{"compound": "BaCaTi2O6", "space_group": "I-42m, no. 121", "method": "MS2", "m_e* [mₑ]": 1.23}